Simulation summary

crystal; system; functional; remark; C-H bond length within the adsorbate [Å]; C-Si bond length within the adsorbate [Å]; longest Si-H bond length within the adsorbate [Å]
SiH3CH3 adsorbed on Si-terminated PtSi(011) (axes b < a < c) precovered with 15.8 Si per nm²; cell cross-section 1.58 nm^2; rev-vdW-DF2; the search may have missed a lower arrangement of the layer; 1.10; 1.88; 1.50